First-principles data

With SG4, we obtain for intermetallic Ca2Mg5Y in No. 139 a mean density of states in a window of roughly ±0.4 eV centred on E_F of 0.715 states/eV per atom.
Calculations on palladium nickel antimonide (Pd3NiSb8) in No. 148 with rev-vdW-DF2 yield a mean density of states in a window of roughly ±0.4 eV centred on E_F of 0.378 states/eV per atom.
With HSE, we obtain for the (10-10) facet of titanium molybdenum silicide (TiMoSi) in No. 189 (slab thickness = 17.8 Å) a calculated electronic band gap of 0.00 eV.
With HSE, we obtain for the (1 1 0) facet of molybdenum diarsenide in No. 12 (slab thickness = 9.1 Å) a mean density of states in a window of roughly ±0.2 eV centred on E_F of 0.375 states/eV per atom.
With GGA-PBEsol, we obtain for MoGeO4 in I41md an average volume per atom of 10.4 Å³/atom.
Calculations on a lead substitutional on indium (Pb_In) in indium arsenate in No. 63 (sublattice concentration 1/8) with r2SCAN+rVV10 yield a total spin magnetic moment of the cell of 0.936 μ_B and a highest spin moment of any atom of 0.194 μ_B.
With HSE, we obtain for the (10-10) facet of scandium tin silicide (Sc6Sn2Si) in No. 189 (slab thickness = 13.3 Å) a mean density of states in a window of roughly ±0.2 eV centred on E_F of 0.941 states/eV per atom.
With DFT-LDA, we obtain for the neutral carbon vacancy (V_C) in Ti2CF2 MXene (supercell size: 35 atoms) a mean density of states in a window of roughly ±0.4 eV centred on E_F of 0.449 states/eV per atom.
With r2SCAN+SOC, we obtain for intermetallic Ba2PtPdGa6 in No. 166 (remark: doubtful: it includes the strain energy of another functional's geometry) a formation energy per atom of -0.62 eV atom⁻¹.
With HISS, we obtain for the (1 0 1) facet of iron silicide (Fe8Si) in No. 139 (slab thickness = 9.3 Å) (remark: doubtful: it includes the strain energy of another functional's geometry) a γ_surf of -0.48 J m-2.
With GGA-PBEsol, we obtain for CsRbH2Br3Cl in C2 an average volume per atom of 31.0 Å³/atom.
Calculations on the (1 0 1) facet of intermetallic ScTi4Rh5 in No. 123 (slab thickness = 11.7 Å) with HSE yield a work function Φ of 3.59 eV.
With r²SCAN, we obtain for Ni2Se3 in R-3c (remark: doubtful: it includes the strain energy of another functional's geometry) a formation energy per atom of -0.30 eV atom⁻¹.
Calculations on an iodine substitutional on selenium (I_Se) (site 1 of 3) in S1 Se3 Si2 in No. 8 (sublattice concentration 1/24) with M08-HX (remark: doubtful) yield a calculated largest eigenvalue gap in the neighborhood of the Fermi level of 2.627 eV.
With r2SCAN+rVV10, we obtain for the neutral nitrogen vacancy (V_N) in Co1 K3 N6 O12 in No. 202 (supercell size: 44 atoms) a total spin magnetic moment of the cell of 1 μ_B and a highest spin moment of any atom of 0.359 μ_B.
Calculations on an indium substitutional on mercury (In_Hg) in silver mercury gallium selenide (AgHg2GaSe4) in No. 121 (sublattice concentration 1/8) with r²SCAN yield a calculated energy of the lowest unoccupied state relative to the highest occupied state of 0.000 eV.